DFT results

GaAl₃As₃Sb (Amm2), In_Ga, 12.5% In-doped by DD-RSH-CAM => computed maximum bandgap in the neighbourhood of the Fermi energy 1.024 eV, computed energy of the lowest unoccupied state relative to the highest occupied state 1.024 eV
Ni₂AuIn₂(100) surface (P4/mbm), 10.3 Å thick film by r²SCAN+rVV10 => computed band-gap energy 0.00 eV
AgTl₂AsSe₄ (P1), Hg_Ag, 1 out of 4 by r²SCAN => ΔE_sub 0.86 eV
HfNAt, O_N in a sheet, 1 out of 8 by r²SCAN+D3(BJ) (remark: doubtful) => ΔE_sub -1.47 eV
K₂NaI₃(100) surface (Immm), 9.5 Å thick film by r²SCAN => surface energy 0.21 J m-2
Ag₂AlGaCl₂Br₆ (P1) by PET-OMat-S (machine-learned potential) => transverse wave speed cT in a polycrystalline solid 0.922 km/s, ΘD (elastic) 92.47 K
NiBi2 (Pa-3), (110) surface, 9.2 Å film by LDA => WF 4.34 eV
Sc₈P₃Te₃S (R-3m), neutral Te_Sc (5-fold site), 30-atom cell, μi = μi(pure element) by rev-vdW-DF2 (remark: doubtful: it includes the strain energy of another functional's geometry) => formation energy -1.22 eV
ZrCu₂Zn(110) surface (Fm-3m), 8.7 Å thick film by MS1 => computed band-gap energy 0.00 eV
Rb3KCu2P2 (Pm) by HSE12s => computed maximum bandgap in the neighbourhood of the Fermi energy 1.869 eV, computed energy of the lowest unoccupied state relative to the highest occupied state 1.869 eV
SrRuAlO₆(11-20) surface (P312), 5.0 Å thick film by HSEsol (remark: doubtful: this k-mesh is coarse for a metal) => electron affinity 6.03 eV
BaPt₄Al₄, (101) surface slab, roughly 8 angstroms thick, using the ordered phase's crystallographic axes, outermost aluminum atoms replaced by indium by BEEF-vdW => computed band-gap energy 0.00 eV
Nb₅Te₄(101) surface (I4/m), 10.3 Å thick film by LDA (remark: doubtful: it includes the strain energy of another functional's geometry) => surface energy 1.40 J m-2
Tl₂PtCl₆ (Fm-3m), Fe_Pt, 1 out of 4 by r²SCAN => computed maximum bandgap in the neighbourhood of the Fermi energy 0.977 eV, computed energy of the lowest unoccupied state relative to the highest occupied state 0.000 eV
rock-salt GaTe (Fm-3m), (001) surface, 14.5 Å film by HSE06 (remark: doubtful: it includes the strain energy of another functional's geometry) => surface energy 0.22 J m-2
Ti5AlSb2 (I4/mcm) by HISS => average DOS within approximately ±0.4 eV of the Fermi level 0.498 states/eV per atom
Rb2NiS2 (Immm), As substituting for S, 25% As by PBEsol => total spin moment per cell 1 μB, largest on-site spin moment 0.279 μB
Na₂BaSiSe₄ (I-42m) by PBEsol => ΔHf -1.16 eV atom⁻¹
Fe₄IrAl₅ (P4/mmm) by HSE06 (remark: doubtful: it includes the strain energy of another functional's geometry) => ΔHf -0.18 eV atom⁻¹
Y₃Pd₈Au (Cm) by PBEsol => average DOS within approximately ±0.4 eV of the Fermi level 0.500 states/eV per atom
Cd3Hg3SeTe5 (P3m1), neutral Hg interstitial, 36-atom cell, from the pure elements by AM05 (remark: doubtful: it includes the strain energy of another functional's geometry) => formation energy 0.85 eV
Nb₅Mo₄Co(110) surface (P4/mmm), 4.5 Å thick film by vdW-DF3-opt1 => WF 4.60 eV
NiZn₂Al₆ (P31m), neutral v_Al (4-fold site), 27-atom supercell by r²SCAN+rVV10 => average DOS within approximately ±0.4 eV of the Fermi level 0.350 states/eV per atom
V₂Mo(110) surface (I4/mmm), 10.6 Å thick film by r²SCAN => average DOS within approximately ±0.2 eV of the Fermi level 1.013 states/eV per atom
Sr2Si2S3O3 (Fmmm) by rMGGAC => average DOS within approximately ±0.4 eV of the Fermi level 0.140 states/eV per atom
Pb₄SeTe₃ (P-1), Bi_Pb (next to 1 Se and 5 Te), 1 out of 16 by r²SCAN+rVV10 => ΔE_sub 1.26 eV
Sc₂Zr₂O₇(110) surface (C2/m), 15.8 Å thick film by PBEsol => ionisation energy 6.88 eV
Cd₃Zn₂SeTe₄(100) surface (Imm2), 8.8 Å thick film by HSE06 => electron affinity 3.54 eV
Ca₂Pd₃AgSb₄ (C222), Zn_Pd (5-fold site), 1 out of 9 by r²SCAN => average DOS within approximately ±0.4 eV of the Fermi level 0.363 states/eV per atom
Pt8CoAuZn6 (Cmmm) by r²SCAN => ΔHf -0.46 eV atom⁻¹
Pt2PdNi6 (P42/mnm) by r²SCAN => transverse wave speed cT in a polycrystalline solid 2.602 km/s, ΘD (elastic) 376.1 K
Ag6TaNbS8 (P-4m2), neutral Ag vacancy (site 3 of 3), 32-atom cell, from the pure elements by PET-MAD-S 1.6 (machine-learned potential) => formation energy 0.90 eV